In₈RhLa₂ [Cmmm] | HSE06 | electronic DOS in a window of about ±0.4 eV centered on the Fermi energy: 0.336 states/eV per atom